First-principles data

* SiO$_{2}$(101) (α-cristobalite, 4.9 single silanols/nm²), band of the skeletal bend at C bonded to O and Ru (mixed with the symmetric Ru-C stretch of C bonded to O and Ru; skeletal bend at Ru bonded to six C and O; the 2nd highest in wavenumber of 3 such; one mode per cell) at the reacting site after the step Ru(chd)(CO)3 → Ru(chd)(CO)2* + CO (chd = 1,3-cyclohexadiene), slab model with a cell area of 1.6 nm²: r2SCAN+rVV10 (remark: such values missed their lab check in r2SCAN+rVV10; the product may have lower forms) ω$_{harm}$ 491 cm-1, harmonic vibrational frequency upon H-to-D isotopic substitution 482 cm-1
* amorphous Si$_{3}$N$_{4}$ at surface coverages of 4.3 nm⁻² for NH$_{2}$ and 4.3 nm⁻² for NH, band of the rock of NH2 bonded to Si (the lower in wavenumber of 2 such; one mode per cell) at the reacting site after the step N-H* + Hf(NMe2)4 → N-Hf(NMe2)3* + HNMe2, slab model with a cell area of 1.2 nm²: rev-vdW-DF2 (remark: such values missed their lab check in r2SCAN+rVV10; one small patch, and a learned potential made the glass; the product may have lower forms) ω$_{harm}$ 835 cm-1
* wurtzite AlN (space group P6$_{3}$mc, no. 186), Y-for-Al substitution next to a B-for-Al substitution, charge +1, Cs symmetry, local vibrational mode: the highest of 2, mainly a stretch of N-B: HSE06 at r2SCAN's lattice harmonic vibrational wavenumber 1120 cm-1
* hydroxylated m-HfO$_{2}$($\bar{1}$11) with 2.3 terminal and 2.3 bridging OH groups per nm², band of the C-H stretch of CH bonded to two C and Hf (10 modes per cell) at the reacting site after the step O-H* + HfCp2Cl2 → O-Hf(C5H5)2Cl* + HCl, slab model with a cell area of 1.3 nm²: GGA-PBEsol (remark: such values missed their lab check in r2SCAN+rVV10; the product may have lower forms) intensity-weighted mean harmonic frequency 3121 cm-1
* clean Si(100)-p(2×2) with buckled dimers, gain peak (mostly the umbrella of CH3 bonded to N) in the infrared difference spectrum (after less before, reacting groups only, field normal to the surface, 20 cm-1 line width) of the step HfCp(NMe2)3 → Hf(C5H5)(NMe2)2* + NMe2*, slab model with a cell area of 1.2 nm²: r2SCAN+rVV10 (remark: the product may have lower forms) ω$_{harm}$ 1406 cm-1